First-principles data

r²SCAN gives cubic BN (F-43m) with C on 1.56% of the N sites (1.3×10²¹ cm⁻³) (periodic array of neutral dopants, at the undoped r2SCAN lattice, site symmetry 3m) (remark: not checked against measurements; another form is close in energy, and other methods may prefer it) an average bond length around C of 1.597 Å, a smallest first-neighbour distance around carbon of 1.557 Å, a largest distance from C to a nearest neighbor of 1.717 Å, a displacement of the C atom from its ideal lattice site of 0.08 Å, a magnetic moment per dopant atom of 1 μ_B and a mean radius R_1 of the replaced atom's first coordination shell in the dopant-free host of 1.563 Å.